Calculated properties

Compound, Symmetry, Case, Method, "Near-Fermi-level density of states (DOS, window half-width ≈ 0.4 eV) [states/eV per atom]"
Zr3Ti4N7, #166, "C incorporated on the N sublattice (site 4 of 4), doped with 4.76% carbon", GGA-PBEsol, 0.372